DFT results

Bi<sub>2</sub>Te<sub>3</sub>·4H<sub>2</sub>O [Cm] by HSE06 with spin-orbit coupling => difference between the minimum direct gap and the fundamental gap (HSE06+SOC) 0.19 eV, valence-band-edge valley splitting calculated with HSE06 0.000 meV, Rashba character of the spin texture around the conduction band minimum in HSE06 99 %
PbSnC4N2H16I4Br2 [P1] by HSE06 with spin-orbit coupling => difference between the minimum direct gap and the fundamental gap (HSE06+SOC) 0.01 eV
CsPbH3 [R3m] by HSE06 with spin-orbit coupling => difference between the minimum direct gap and the fundamental gap (HSE06+SOC) 0.01 eV
YBiZrO5 [R3m] by HSE06 with spin-orbit coupling => difference between the minimum direct gap and the fundamental gap (HSE06+SOC) 0.02 eV, valence-band-edge valley splitting calculated with HSE06 20 meV, Rashba character of the spin texture around the conduction band minimum in HSE06 100 %
Bi2GeO5 [Cmc21] by HSE06 with spin-orbit coupling => difference between the minimum direct gap and the fundamental gap (HSE06+SOC) 0.06 eV
RbBi(CO<sub>3</sub>)<sub>2</sub> [P2<sub>1</sub>] by HSE06 with spin-orbit coupling => difference between the minimum direct gap and the fundamental gap (HSE06+SOC) 0.05 eV
BiAsTe2S [R3m] by HSE06 with spin-orbit coupling => difference between the minimum direct gap and the fundamental gap (HSE06+SOC) 0.04 eV, valence-band-edge valley splitting calculated with HSE06 0.000 meV, Rashba character of the spin texture around the conduction band minimum in HSE06 100 %
Sr<sub>3</sub>Ca<sub>2</sub>Hf<sub>4</sub>O<sub>13</sub> [Cmc2<sub>1</sub>] by HSE06 with spin-orbit coupling => difference between the minimum direct gap and the fundamental gap (HSE06+SOC) 0.00 eV
IrC3O3Cl [Pma2] by HSE06 with spin-orbit coupling => difference between the minimum direct gap and the fundamental gap (HSE06+SOC) 0.03 eV
CsSnBi [P3m1] by HSE06 with spin-orbit coupling => difference between the minimum direct gap and the fundamental gap (HSE06+SOC) 0.16 eV, valence-band-edge valley splitting calculated with HSE06 0.000 meV, Rashba character of the spin texture around the conduction band minimum in HSE06 100 %